Computed values

Task: estimate the r2SCAN+rVV10//rev-vdW-DF2 result for the reaction Ru(tmm)(CO)3* → Ru(CO)3* + tmm* on Ru(0001) precovered with 5.0 O per nm² (1.59 nm² cell, tmm: trimethylenemethane) (remark: the same calculation in rev-vdW-DF2 missed its lab check on clean surfaces' barriers; DFT didn't follow the whole path).
Answer: E$_{a}$ from the adsorbed reactant 0.57 eV and E$_{TS}$ relative to the gas-phase reactant -2.52 eV